{"formula": "I-adsorbed NiAl(110) (θ = 4.3 I/nm², initially adsorbate-free surface)", "case": "removal of one surface atom as Ni(g), surface unit cell of 0.92 nm²", "xc": "RPBE//r²SCAN+rVV10", "remark": "not checked against measurements; an upper bound", "removal energy (at the easiest site found, with any ligands taken from the surface) [eV]": 4.93}
{"formula": "H-passivated Si(111) slab, one H per top Si atom, with 1.7 HF per square nanometre adsorbed on it", "case": "removal of one surface atom as SiF2(g), surface unit cell of 1.15 nm²", "xc": "rev-vdW-DF2//r²SCAN+rVV10", "remark": "not checked against measurements; a rebuilt layer, which a real surface needn't reach; an upper bound", "removal energy (at the easiest site found, with any ligands taken from the surface) [eV]": 1.52}
{"formula": "monolayer MoS₂ with 11.5 × 10¹⁴ cm⁻² of adsorbed fluorine", "case": "removal of one surface atom as MoF6(g), surface unit cell of 1.40 nm²", "xc": "RPBE//r²SCAN+rVV10", "remark": "not checked against measurements; a rebuilt layer, which a real surface needn't reach; an upper bound; its electronic state is in doubt", "removal energy (at the easiest site found, with any ligands taken from the surface) [eV]": 1.78}
{"formula": "I-covered Cu(111) at a coverage of 13.7 I atoms/nm², starting from the clean surface", "case": "removal of one surface atom as CuI(g), surface unit cell of 0.66 nm²", "xc": "RPBE//r²SCAN+rVV10", "remark": "not checked against measurements; a rebuilt layer, which a real surface needn't reach; an upper bound; r2SCAN+rVV10's magnetism here may be an artefact", "removal energy (at the easiest site found, with any ligands taken from the surface) [eV]": 2.08}
{"formula": "H-passivated Ge(111) (one H per top Ge atom) in which 4.8 H/nm² have been swapped for I", "case": "removal of one surface atom as GeI(g), surface unit cell of 1.25 nm²", "xc": "HSE06//r²SCAN+rVV10", "remark": "not checked against measurements; an upper bound", "removal energy (at the easiest site found, with any ligands taken from the surface) [eV]": 4.50}
{"formula": "reorganized amorphous Si₃N₄ surface with NH₂ and NH terminations after HF adsorption to a coverage of 0.9 nm⁻²", "case": "removal of one surface atom as NH3(g), surface unit cell of 1.16 nm²", "xc": "r²SCAN+rVV10", "remark": "not checked against measurements; a rebuilt layer, which a real surface needn't reach; an upper bound; one patch of a glass that a learned potential made", "removal energy (at the easiest site found, with any ligands taken from the surface) [eV]": 3.35}
{"formula": "rutile-type TiO₂(110) slab with 2.6 HBr per nm² adsorbed on its originally bare surface", "case": "removal of one surface atom as H2O(g), surface unit cell of 1.15 nm²", "xc": "RPBE//r²SCAN+rVV10", "remark": "not checked against measurements; an upper bound; sensitive to the slab's thickness", "removal energy (at the easiest site found, with any ligands taken from the surface) [eV]": 1.08}
{"formula": "reconstructed hydroxylated hexagonal La₂O₃(0001) with OH groups after adsorption of 5.0 HF/nm²", "case": "removal of one surface atom as H2O(g), surface unit cell of 1.20 nm²", "xc": "RPBE//r²SCAN+rVV10", "remark": "not checked against measurements; a rebuilt layer, which a real surface needn't reach; an upper bound", "removal energy (at the easiest site found, with any ligands taken from the surface) [eV]": 0.78}
{"formula": "H-covered Al(111) at a coverage of 14.5 H atoms/nm², starting from the clean surface", "case": "removal of one surface atom as AlH(g), surface unit cell of 0.83 nm²", "xc": "rev-vdW-DF2//r²SCAN+rVV10", "remark": "not checked against measurements; a rebuilt layer, which a real surface needn't reach; an upper bound", "removal energy (at the easiest site found, with any ligands taken from the surface) [eV]": 3.06}
{"formula": "Cl-adsorbed RuAl(110) (θ = 16.0 Cl/nm², initially adsorbate-free surface)", "case": "removal of one surface atom as AlCl3(g), surface unit cell of 1.00 nm²", "xc": "RPBE//r²SCAN+rVV10", "remark": "not checked against measurements; a rebuilt layer, which a real surface needn't reach; an upper bound; r2SCAN+rVV10's magnetism here may be an artefact", "removal energy (at the easiest site found, with any ligands taken from the surface) [eV]": -0.29}
{"formula": "Cl-terminated Si₀.₅Ge₀.₅(100)-(2×1) (one Cl per dimer atom) after adsorption of 6.5 O atoms/nm²", "case": "removal of one surface atom as SiCl(g), surface unit cell of 1.23 nm²", "xc": "r²SCAN+rVV10", "remark": "not checked against measurements; a rebuilt layer, which a real surface needn't reach; an upper bound; one random arrangement of the alloy", "removal energy (at the easiest site found, with any ligands taken from the surface) [eV]": 5.14}
{"formula": "amorphous HfO2 with 6.7 OH per nm², after replacing 6.7 OH per nm² by Cl", "case": "removal of one surface atom as HfCl4(g), 1.20 nm² cell", "xc": "HSE06//r²SCAN+rVV10", "remark": "not checked against measurements; a rebuilt layer, which a real surface needn't reach; an upper bound; one patch of a glass that a learned potential made", "removal energy (at the easiest site found, with any ligands taken from the surface) [eV]": 3.61}
{"formula": "fluorinated bixbyite In₂O₃(111) (3.4 bridging F/nm²) after adsorption of 2.3 HF/nm²", "case": "removal of one surface atom as InF3(g), surface unit cell of 1.78 nm²", "xc": "r²SCAN+rVV10", "remark": "not checked against measurements; a rebuilt layer, which a real surface needn't reach; an upper bound", "removal energy (at the easiest site found, with any ligands taken from the surface) [eV]": 5.16}
{"formula": "H-covered W(110) at a coverage of 21.2 H atoms/nm², starting from the clean surface", "case": "removal of one surface atom as W(g), surface unit cell of 0.85 nm²", "xc": "rev-vdW-DF2//r²SCAN+rVV10", "remark": "not checked against measurements; an upper bound", "removal energy (at the easiest site found, with any ligands taken from the surface) [eV]": 9.32}
{"formula": "fluorinated wurtzite ZnO(0001), with 5.6 bridging F per nm², after adsorbing 3.7 HF per nm²", "case": "removal of one surface atom as H2O(g), 1.08 nm² cell", "xc": "rev-vdW-DF2//r²SCAN+rVV10", "remark": "not checked against measurements; a rebuilt layer, which a real surface needn't reach; an upper bound; the polar slab has an unscreened field", "removal energy (at the easiest site found, with any ligands taken from the surface) [eV]": 1.92}
{"formula": "initially bare α-Al2O3(0001), after adsorbing 5.1 HF per nm²", "case": "removal of one surface atom as H2O(g), 1.37 nm² cell", "xc": "HSE06//r²SCAN+rVV10", "remark": "not checked against measurements; a rebuilt layer, which a real surface needn't reach; an upper bound", "removal energy (at the easiest site found, with any ligands taken from the surface) [eV]": 2.36}
{"formula": "otherwise bare amorphous InGaZnO₄ slab carrying 6.0 adsorbed HBr per nm²", "case": "removal of one surface atom as GaBr3(g), surface unit cell of 1.16 nm²", "xc": "r²SCAN+rVV10", "remark": "not checked against measurements; a rebuilt layer, which a real surface needn't reach; an upper bound; one patch of a glass that a learned potential made", "removal energy (at the easiest site found, with any ligands taken from the surface) [eV]": 3.76}
{"formula": "AlN(10-10), with one OH on each top Al and one H on each top N, after adsorbing 8.6 HCl per nm²", "case": "removal of one surface atom as AlCl3(g), surface unit cell of 0.93 nm²", "xc": "r²SCAN+rVV10", "remark": "not checked against measurements; a rebuilt layer, which a real surface needn't reach; an upper bound; the starting surface has a lower form", "removal energy (at the easiest site found, with any ligands taken from the surface) [eV]": 2.33}
{"formula": "initially clean TiN(100) with 2.8 nm⁻² N exchanged for O", "case": "removal of one surface atom as TiO2(g), surface unit cell of 0.71 nm²", "xc": "RPBE//r²SCAN+rVV10", "remark": "not checked against measurements; an upper bound", "removal energy (at the easiest site found, with any ligands taken from the surface) [eV]": 8.16}
{"formula": "hydroxylated (111) surface of MgO bearing 13.1 bridging OH groups per nm², following uptake of 6.6 HF molecules per nm²", "case": "removal of one surface atom as H2O(g), surface unit cell of 0.92 nm²", "xc": "RPBE//r²SCAN+rVV10", "remark": "not checked against measurements; a rebuilt layer, which a real surface needn't reach; an upper bound", "removal energy (at the easiest site found, with any ligands taken from the surface) [eV]": 0.37}
{"formula": "initially bare Mo(110), after adsorbing 4.8 Cl per nm²", "case": "removal of one surface atom as MoCl4(g), 0.84 nm² cell", "xc": "r²SCAN+rVV10", "remark": "not checked against measurements; an upper bound", "removal energy (at the easiest site found, with any ligands taken from the surface) [eV]": 10.03}